Simulation summary

| compound | symmetry | system | method | remark | enthalpy of formation [eV per atom] |
|---|---|---|---|---|---|
| Cs4AuI2Cl | P-1 | - | r2SCAN meta-GGA | - | -1.6 |
| Sc2TiLaO6 | R3 | - | DFT (PBEsol) | - | -3.4 |
| Y2Au2ZnHg2 | P-1 | P-1 ordered phase, 75% dissimilar pairs | r2SCAN meta-GGA | - | -0.6 |
| ordered HgS0.25Se0.25Te0.5 | C2/m | - | DFT (PBEsol) | - | -0.1 |
| Zr4Pt7Ge6 | Im-3m | - | r2SCAN meta-GGA | - | -0.8 |
| Pb5SnZnS7 | R3m | - | DFT (PBEsol) | - | -0.5 |
| Ba4IrSe6 | R-3c | - | MACE-MPA-0 (machine-learned potential) | - | -1.5 |
| As4Te2S | R-3m | - | vdW-DF3-opt2 | - | 0.0 |
| CsHg2InTe4 | I222 | - | DFT (PBEsol) | - | -0.4 |
| SrCd5P4 | P-3m1 | - | SOGGA | - | -0.3 |
| In3O | P6322 | - | SCAN | doubtful: it includes the strain energy of another functional's geometry | -0.4 |
| Y2TaP3O | Immm | - | r2SCAN meta-GGA | - | -1.6 |
| Mn2Fe3Pd3 | R-3m | - | PET-OMat-S (machine-learned potential) | not the ground state | 0.1 |
| MgZnPt3Si | R3m | - | r2SCAN meta-GGA | - | -0.7 |
| La4PtSeS2 | Imma | Imma ordered phase, 62% dissimilar pairs | r2SCAN meta-GGA | - | -2.1 |
| CaLa2IrO6 | R-3 | - | DFT (PBEsol) | - | -2.6 |